{"formula": "ScBi2FeO6", "sg": "R3", "case": "+2.25% biaxial strain in the (0001) plane, other dimensions held", "xc": "DFT-HSE06", "remark": "not the ground state", "calculated bandgap energy [eV]": 3.52}